* clean Si(001)-2×1 with a lateral cell of four dimers, reaction Si2H6(g) → SiH3* + SiH3* (dissociative adsorption; the two halves go to facing atoms of two dimer rows) at whichever two nearby dimer atoms give the lowest path (bare Si and bare Si), cell cross-section 1.18 nm² parallel to the surface: HSE06-D3(BJ)//r²SCAN+rVV10 (remark: not checked against measurements) adsorption energy before reaction (negative if bound) -0.83 eV, reaction energy (from the separated reactants to the product, at the best site found) -2.74 eV
* bare α-quartz SiO2(0001), closed by siloxane bridges, etch step (*O)4Si + H2O(g) → (*O)3Si(OH) + *OH (H2O breaking the Si-O back bond), computational cell spanning 1.44 nm² in the surface plane: HSE06-D3(BJ)//r²SCAN+rVV10 with a CCSD(T) cluster correction (remark: not checked against measurements) adsorption energy before reaction (negative if bound) -0.18 eV, reaction energy (from the separated reactants to the product) 1.93 eV